{"formula": "Rh₄PdPt₄", "sg": "I4/mmm", "xc": "r2SCAN", "states at Fermi level with spin-orbit coupling [per eV per atom]": 1.37}
{"formula": "HfRuPt₂", "sg": "P4/mmm", "xc": "r2SCAN", "states at Fermi level with spin-orbit coupling [per eV per atom]": 0.58, "cohesive energy with spin-orbit coupling [eV/atom]": 6.47}